Simulation summary

We ran HSE06 with r2SCAN's spin-orbit shift on BiOCl on WTeSe and found that its calculated energy gap of WTeSe is 1.49 eV and its calculated energy gap of BiOCl is 3.51 eV. When a Mg(OH)2/PbI2 van der Waals heterostructure is calculated with HSE06 with r2SCAN's spin-orbit shift, the calculated energy gap of PbI2 is 2.54 eV and the calculated energy gap of Mg(OH)2 is 4.69 eV. We ran HSE06 with r2SCAN's spin-orbit shift on a CdCl2/SnSe2 van der Waals heterostructure and found that its calculated energy gap of SnSe2 is 1.45 eV and its calculated energy gap of CdCl2 is 5.39 eV. When SnSe2 on MoTe2 is calculated with HSE06 with r2SCAN's spin-orbit shift (remark: unreliable, as it has next to no gap), the calculated energy gap of MoTe2 is 1.37 eV and the calculated energy gap of SnSe2 is 1.45 eV. We ran HSE06 with r2SCAN's spin-orbit shift on a MgI2/HfS2 van der Waals heterostructure and found that its calculated energy gap of HfS2 is 2.01 eV and its calculated energy gap of MgI2 is 4.25 eV. We ran HSE06 with r2SCAN's spin-orbit shift on GaTe on PtSe2 and found that its calculated energy gap of PtSe2 is 1.74 eV and its calculated energy gap of GaTe is 2.11 eV. When WTeSe on SnS is calculated with HSE06 with r2SCAN's spin-orbit shift, the calculated energy gap of SnS is 2.13 eV and the calculated energy gap of WTeSe is 1.49 eV. We ran HSE06 with r2SCAN's spin-orbit shift on a MgAl2S4/MoTeS van der Waals heterostructure and found that its calculated energy gap of MoTeS is 1.49 eV and its calculated energy gap of MgAl2S4 is 3.02 eV.